monoclinic SSnTe (space group P2_1/c) by DD-r2SCANH with spin-orbit coupling -> bandgap difference (lowest direct − fundamental, DD-r2SCANH) 0.23 eV
wurtzite-derived N4WZn3 by DD-r2SCANH with spin-orbit coupling -> bandgap difference (lowest direct − fundamental, DD-r2SCANH) 0.15 eV
rhombohedral In2SeTe (space group R3m) by DD-r2SCANH with spin-orbit coupling -> bandgap difference (lowest direct − fundamental, DD-r2SCANH) 0.00 eV
orthorhombic AlO6Y3 (space group Cmc2_1) by DD-r2SCANH with spin-orbit coupling -> bandgap difference (lowest direct − fundamental, DD-r2SCANH) 0.13 eV
rhombohedral As2BaMg2O8 (space group R-3) by DD-r2SCANH with spin-orbit coupling -> bandgap difference (lowest direct − fundamental, DD-r2SCANH) 0.00 eV
pyrite-type CdSe2 by DD-r2SCANH with spin-orbit coupling -> bandgap difference (lowest direct − fundamental, DD-r2SCANH) 0.23 eV
triclinic RbS3Sn (space group P-1) by DD-r2SCANH with spin-orbit coupling -> bandgap difference (lowest direct − fundamental, DD-r2SCANH) 0.27 eV
CuAl5Te8 (space group P-42m) by DD-r2SCANH with spin-orbit coupling -> bandgap difference (lowest direct − fundamental, DD-r2SCANH) 0.00 eV
orthorhombic BiNbO6Ti (space group Pna2_1) by DD-r2SCANH with spin-orbit coupling -> bandgap difference (lowest direct − fundamental, DD-r2SCANH) 0.05 eV
laurite (RuS2) by DD-r2SCANH with spin-orbit coupling -> bandgap difference (lowest direct − fundamental, DD-r2SCANH) 0.30 eV
monoclinic Na2O13Ti6 (space group C2/m) by DD-r2SCANH -> bandgap difference (lowest direct − fundamental, DD-r2SCANH) 0.00 eV
monoclinic S2Si (space group P2_1/c) by DD-r2SCANH -> bandgap difference (lowest direct − fundamental, DD-r2SCANH) 0.21 eV